crystal	system	functional	remark	average chain tilt angle with respect to the surface normal [deg]
Cu(111) (clean surface)	ordered monolayer of the phosphonic acid C8H19O3P (R-PO(OH)2 → RPO3H* + ½ H2, R = octyl), 5.21 molecules per nm², 2 per cell	rev-vdW-DF2	this kind of calculation missed its lab check; such tilts were far too large	23.5